Simulation summary

Ir_Sn in rutile SnO2 (charge +2, spin 1/2, about D2h symmetry, nucleus: Sn with 6 O at 2.04 to 2.24 Å, 3.77 Å from the atom with the most spin, mean of 4 alike) was studied in r²SCAN on HSE06 geometries (remark: the isotropic part lacks core polarization), where its isotropic ¹¹⁹Sn hyperfine coupling a equals -0.28 MHz and its axial ¹¹⁹Sn hyperfine coupling b (A∥ = a + 2b) equals -4.27 MHz.